Computed values

PBEsol run on Q³ α-cristobalite SiO2(101) surface (4.9 SiOH nm⁻²), band of the O-H stretch of hydrogen-bonded OH bonded to Si (one mode per cell) at the reacting site after the step O-Hf(C5H5)(NMe2)(OH)* + H2O → O-Hf(C5H5)(OH)2* + HNMe2 (earlier: HfCp(NMe2)3 binds at O-H and loses NMe2 as HNMe2, then H2O replaces the grafted group's NMe2 with OH, releasing HNMe2), 1.6 nm² per periodic cell (remark: the product may have lower forms) finished: mean length of the bonds involved in the stretch = 1.005 Å